Calculated properties

HSE06+D3(BJ)//r2SCAN+rVV10 predicts that an adsorbed Rh2 cluster on an α-cristobalite SiO₂(101) slab with areal densities of 2.4 nm⁻² for OSi(CH3)3 and 2.4 nm⁻² for OH (no reaction with the surface) (remark: the same calculation in r2SCAN+rVV10 missed its lab check; may include a change of the surface itself; an atom lies within the surface; the two forms lie at unlike depths, so it's no preference of shape; rests on an intact structure that is metastable against reacting with the surface) has an E_upright/heaped − E_flat of 0.88 eV.

RPBE predicts that niobium cluster containing 3 atoms, supported on copper(100) (no reaction with the surface) (remark: the same calculation in r2SCAN+rVV10 missed its lab check) has an E_upright/heaped − E_flat of 1.75 eV.

DFT-PBEsol predicts that Au_6 on β-Si₃N₄(101̄0) (4.5 NH₂ nm⁻² and 4.5 NH nm⁻²) (no reaction with the surface) (remark: the same calculation in r2SCAN+rVV10 missed its lab check) has an E_upright/heaped − E_flat of 0.14 eV.

DFT-PBEsol gives a 3-atom Nb nanocluster on a bare rutile TiO₂(110) support (no reaction with the surface) (remark: the same calculation in r2SCAN+rVV10 missed its lab check; rests on an intact structure that is metastable against reacting with the surface; depends on the slab's thickness) an E_upright/heaped − E_flat of 1.23 eV.

HSE06+D3(BJ)//r2SCAN+rVV10 predicts that Mn_2 supported on non-terminated Si(100) with a p(2×2) buckled-dimer structure (no reaction with the surface) (remark: the same calculation in r2SCAN+rVV10 missed its lab check; may include a change of the surface itself; an atom lies within the surface) has an E_upright/heaped − E_flat of 1.02 eV.

r2SCAN+rVV10 predicts that a 3-atom Sb cluster on bare RuO2(110) (unreacted with the surface) (remark: this method missed its lab check; the slab's magnetism may be an artefact) has an E_upright/heaped − E_flat of 1.25 eV.

r2SCAN+rVV10 gives a 4-atom Zn cluster on Ir(111) (unreacted with the surface) (remark: this method missed its lab check; a larger cell may hold a lower, longer shape) an E_upright/heaped − E_flat of 1.11 eV.

r2SCAN+rVV10 predicts that a 2-atom Sn cluster on Ru(0001), with a full layer of H in fcc hollows (unreacted with the surface) (remark: this method missed its lab check; the heaped form may be barely stable, or a saddle) has an E_upright/heaped − E_flat of 2.54 eV.

r2SCAN+rVV10 predicts that adsorbed Sn cluster of size n = 5 on an isolated MoS₂ monolayer with a 1/16 fraction of S vacancies in its top S plane (no reaction with the surface) (remark: this method missed its lab check; the flat form isn't level) has an E_upright/heaped − E_flat of -0.72 eV.

DFT-PBEsol predicts that a 5-atom Pd nanocluster on a single-layer 1T-HfS₂ nanosheet (no reaction with the surface) (remark: the same calculation in r2SCAN+rVV10 missed its lab check) has an E_upright/heaped − E_flat of 1.44 eV.

HSE06+D3(BJ)//r2SCAN+rVV10 predicts that Mn2 cluster adsorbed on clean GaAs(110) (no reaction with the surface) (remark: the same calculation in r2SCAN+rVV10 missed its lab check; an atom lies within the surface; the heaped form may be barely stable, or a saddle) has an E_upright/heaped − E_flat of -0.11 eV.

RPBE gives bismuth cluster containing 4 atoms, supported on platinum(111) (no reaction with the surface) (remark: the same calculation in r2SCAN+rVV10 missed its lab check) an E_upright/heaped − E_flat of 2.49 eV.